DFT results

[HSE06 on r2SCAN+rVV10 geometries] P42/nmc tetragonal HfO₂ containing 6.25% magnesium and 6.25% molybdenum on the metal sites, fully relaxed Hf₂₈Mg₂Mo₂O₆₄ supercell, one special quasi-random structure (remark: not checked against measurements; the tetragonal cell is distorted, and is tetragonal only on average): ΔE_HOMO relative to the polar Pca2_1 phase, aligned at the anions = -0.14 eV, CBM position referenced to the CBM of the polar Pca21 phase, using anion alignment = 0.26 eV
[HSE06 on r2SCAN+rVV10 geometries] tetragonal (P42/nmc) Hf0.75Zr0.25O2 with Y on 12.5% of the cation sites and compensating vacancies on 3.12% of the O sites, stress-free, one quasi-random Hf21Zr7Y4O62 cell (remark: not checked against measurements): ΔE_HOMO relative to the polar Pca2_1 phase, aligned at the anions = -0.05 eV, CBM position referenced to the CBM of the polar Pca21 phase, using anion alignment = 0.43 eV
[HSE06 on r2SCAN+rVV10 geometries] holmium-doped tetragonal HfO₂ (space group P42/nmc) with Ho on 12.5% of its cation sites and compensating vacancies on 3.12% of its O sites, fully relaxed Hf₂₈Ho₄O₆₂ supercell, one special quasi-random structure (remark: not checked against measurements; the tetragonal cell is distorted, and is tetragonal only on average; 4f levels left out): ΔE_HOMO relative to the polar Pca2_1 phase, aligned at the anions = 0.01 eV, CBM position referenced to the CBM of the polar Pca21 phase, using anion alignment = 0.61 eV
[HSE06 on r2SCAN+rVV10 geometries] tetragonal (P42/nmc) ZrO2 with Se on 6.25% of the anion sites, stress-free, Zr32O60Se4 cell (remark: not checked against measurements; the tetragonal cell is distorted, and is tetragonal only on average): ΔE_HOMO relative to the polar Pca2_1 phase, aligned at the anions = 0.25 eV, CBM position referenced to the CBM of the polar Pca21 phase, using anion alignment = 0.15 eV
[HSE06 on r2SCAN+rVV10 geometries] antipolar orthorhombic (Pbca) ZrO2 with S on 6.25% of the anion sites, stress-free, Zr32O60S4 cell (remark: not checked against measurements): ΔE_HOMO relative to the polar Pca2_1 phase, aligned at the anions = -0.19 eV, CBM position referenced to the CBM of the polar Pca21 phase, using anion alignment = -0.16 eV
[HSE06 on r2SCAN+rVV10 geometries] antipolar orthorhombic HfO₂ (space group Pbca) with substitutional lanthanum at 6.25% of cation sites, charge-compensating vacancies at 1.56% of O sites and uncompensated vacancies at another 3.12% of O sites, fully relaxed Hf₃₀La₂O₆₁ supercell, one special quasi-random structure (remark: not checked against measurements): ΔE_HOMO relative to the polar Pca2_1 phase, aligned at the anions = 0.15 eV, CBM position referenced to the CBM of the polar Pca21 phase, using anion alignment = 0.14 eV
[HSE06 on r2SCAN+rVV10 geometries] P42/nmc tetragonal HfO₂ containing 6.25% strontium and 6.25% molybdenum on the metal sites, fully relaxed Hf₂₈Sr₂Mo₂O₆₄ supercell, one special quasi-random structure (remark: not checked against measurements; the tetragonal cell is distorted, and is tetragonal only on average): ΔE_HOMO relative to the polar Pca2_1 phase, aligned at the anions = 0.02 eV, CBM position referenced to the CBM of the polar Pca21 phase, using anion alignment = 0.32 eV
[HSE06 on r2SCAN+rVV10 geometries] P42/nmc tetragonal HfO₂ containing 6.25% lanthanum and 6.25% vanadium on the metal sites, fully relaxed Hf₂₈La₂V₂O₆₄ supercell, one special quasi-random structure (remark: not checked against measurements; the tetragonal cell is distorted, and is tetragonal only on average): ΔE_HOMO relative to the polar Pca2_1 phase, aligned at the anions = 0.04 eV, CBM position referenced to the CBM of the polar Pca21 phase, using anion alignment = 0.61 eV
[HSE06 on r2SCAN+rVV10 geometries] Sr/W-codoped HfO₂ in the antipolar Pbca phase, 3.12 cation% Sr and 3.12 cation% W, fully relaxed Hf₃₀SrWO₆₄ supercell, one special quasi-random structure (remark: not checked against measurements): ΔE_HOMO relative to the polar Pca2_1 phase, aligned at the anions = 0.00 eV, CBM position referenced to the CBM of the polar Pca21 phase, using anion alignment = -0.04 eV